Computed values

crystal  theory  stretched C-H bond length in the TS geometry (bond breaking) [Å]  length of the forming H-O bond in the transition state [Å]  rigid-slab imaginary frequency at the first-order saddle point, given as a positive number [cm-1]  net charge on the adsorbate at the saddle point (Bader partitioning) [e]  ΔZPE‡ (forward) [eV]
CH2CHCHCHO + O → CH2CHCHCO + OH reaction with all species adsorbed on Ru(0001)  rev-vdW-DF2  1.52  1.31  1519  -1.36  -0.14